3C-SiC in F-43m, B on C's site next to a vacancy of C, 3C polytype, charge 0, spin 1/2, about Cs symmetry, nucleus: Si with 3 C at 1.87 to 1.92 Å, with the most spin by r²SCAN on HSE06 geometries (remark: the isotropic part lacks core polarization) => ²⁹Si isotropic hyperfine coupling constant -177 MHz, axial spin-dipolar term b of the ²⁹Si A-tensor (A∥ = a_iso + 2b) -20.6 MHz
(Bi, Sc) co-substituted perovskite SrTiO3 (2 Bi on Sr sites and 2 Sc on Ti sites per 8 formula units), one quasirandom cell, stress-free, Cc space group, pseudocubic axes ordered a ≤ b ≤ c, monodomain, 0 K, strain fixed by r²SCAN+rVV10 with PBEsol's Born charges and ε∞ (remark: this method missed its lab check; the cell is polar, so this may be a frozen ferroelectric's response; omits the quantum motion that keeps real SrTiO3 non-polar) => min. principal dielectric constant (static) 31.4, intermediate principal static dielectric constant 48.0, largest eigenvalue of the static dielectric tensor 105